DFT results

1. Fr2PdH6 [Fm-3m]: DFT-PBEsol average electron effective mass 1.19 m_e
2. trigonal GeSb$_{4}$STe$_{6}$ [P$\bar{3}$m1]: DFT (LDA) (remark: doubtful: the gap is so narrow that the bands may be inverted) average electron effective mass 0.10 m_e
3. tetragonal Li$_{2}$TlPO$_{4}$ [I$\bar{4}$2m]: r²SCAN+D4 average electron effective mass 0.72 m_e
4. monoclinic barium niobium oxide (Ba$_{2}$Nb$_{2}$O$_{7}$) [C2/m]: SCAN+rVV10 average electron effective mass 0.56 m_e
5. VIrGe [F-43m]: DFT-PBEsol (remark: doubtful: the gap is so narrow that the bands may be inverted) average electron effective mass 0.36 m_e
6. Ba3Hf2ZrO9 [P-3m1]: DFT (r2SCAN) average electron effective mass 0.50 m_e
7. monoclinic rubidium lithium lead oxide (Rb$_{2}$Li$_{2}$PbO$_{4}$) [C2/m]: TASK average electron effective mass 0.67 m_e
8. rhombohedral cesium rubidium sodium phosphide (CsRb$_{2}$Na$_{3}$P$_{2}$) [R$\bar{3}$m]: DFT-PBEsol average electron effective mass 0.10 m_e